Task: estimate the Eliashberg theory (on r²SCAN's linear response, with PBEsol's spin-orbit correction) result for RhBi3 [Pnma].
Answer: coherence length ξ of the defect-free superconductor from r2SCAN, with any correction for spin-orbit interaction 115 nm, r2SCAN λ⟨ω²⟩ with spin-orbit correction where applied 68 meV² and logarithmic average phonon frequency ω_log in r2SCAN, including any spin-orbit correction 6.9 meV

Task: estimate the Eliashberg theory (on r²SCAN's linear response, with PBEsol's spin-orbit correction) result for Ti4TaN5 [I4/m] (spin-orbit: if heavy).
Answer: coherence length ξ of the defect-free superconductor from r2SCAN, with any correction for spin-orbit interaction 30 nm, r2SCAN pairing gap variation over the Fermi surface, with spin-orbit correction if any 34 % and r2SCAN λ⟨ω²⟩ with spin-orbit correction where applied 1183 meV²

Task: estimate the Eliashberg theory (on r²SCAN's linear response, with PBEsol's spin-orbit correction) result for Ge2Te3 [P-31m] (spin-orbit: if heavy).
Answer: coherence length ξ of the defect-free superconductor from r2SCAN, with any correction for spin-orbit interaction 197 nm and r2SCAN λ⟨ω²⟩ with spin-orbit correction where applied 80 meV²

Q: What does Eliashberg theory (on r²SCAN's linear response, with PBEsol's spin-orbit correction) give for HfZrCN [R3m] (spin-orbit: if heavy)?
A: The coherence length ξ of the defect-free superconductor from r2SCAN, with any correction for spin-orbit interaction is 453 nm, the r2SCAN pairing gap variation over the Fermi surface, with spin-orbit correction if any is 31 % and the r2SCAN λ⟨ω²⟩ with spin-orbit correction where applied is 1045 meV².